formula, space group, case, method, remark, result
MgSe2Zn, P-4m2, "substitutional Sn on the Mg site, atomically ordered alloy, each species in equilibrium with its pure elemental phase", rev-vdW-DF2 with HSE06 band edges, not checked against measurements, formation energy with Fermi level in mid gap 2.75 eV; most stable charge with Fermi level in mid gap 1 e
zinc-blende CdTe, F-43m, "substitutional Ni on the Cd site, each chemical potential set to the energy per atom of the pure element", rev-vdW-DF2 with HSE06 band edges, not checked against measurements, formation energy with Fermi level in mid gap 1.51 eV; most stable charge with Fermi level in mid gap 0.00 e
hexagonal La2O3, P-3m1, "substitutional Pt on the La site, each chemical potential set to the energy per atom of the pure element", r2SCAN with HSE06 band edges, not checked against measurements, formation energy with Fermi level in mid gap 8.00 eV; most stable charge with Fermi level in mid gap -1 e
CdMg3Te4, P-43m, "substitutional O on the Te site, atomically ordered alloy, each species in equilibrium with its pure elemental phase", r2SCAN+rVV10 with HSE06 band edges, not checked against measurements, formation energy with Fermi level in mid gap -1.75 eV; most stable charge with Fermi level in mid gap 0.00 e
rutile GeO2, P4_2/mnm, "Mn in an interstitial position, each chemical potential set to the energy per atom of the pure element", r2SCAN with HSE06 band edges, a lower state may be missing; an unsure finite-size correction; not checked against measurements, formation energy with Fermi level in mid gap 0.85 eV; most stable charge with Fermi level in mid gap 3 e
Al4AsSb3, P-43m, "H in an interstitial position, atomically ordered alloy, each species in equilibrium with its pure elemental phase", rev-vdW-DF2 with HSE06 band edges, a lower state may be missing; not checked against measurements, formation energy with Fermi level in mid gap 0.99 eV; most stable charge with Fermi level in mid gap -1 e
B1 PbS, -, "substitutional Mn on the Pb site, each chemical potential set to the energy per atom of the pure element", DFT-HSE06, a hybrid suits this metal reservoir poorly; not checked against measurements, formation energy with Fermi level in mid gap -1.37 eV; most stable charge with Fermi level in mid gap 0.00 e; formation energy with Fermi level at valence band top (charge 0) -1.37 eV
normal spinel Al2MgO4, -, "substitutional Mn on the Al site, each chemical potential set to the energy per atom of the pure element", DFT-HSE06, a hybrid suits this metal reservoir poorly; not checked against measurements, formation energy with Fermi level in mid gap 2.96 eV; most stable charge with Fermi level in mid gap 0.00 e; formation energy with Fermi level at valence band top (charge +1) 0.13 eV; formation energy with Fermi level at valence band top (charge 0) 2.96 eV; formation energy with Fermi level at valence band top (charge -1) 7.11 eV